YLi8 in No. 139
functional: r²SCAN
remark: the magnetic order is undecided
magnetic moment per atom: 0.00 μ_B/atom

HfRbSe2 in No. 166
functional: r²SCAN+rVV10
magnetic moment per atom: 0.00 μ_B/atom